When H6 In1 K1 Ru1 (P312) is calculated with DD-RSH-CAM, the computed VBM–CBM gap is 4.10 eV.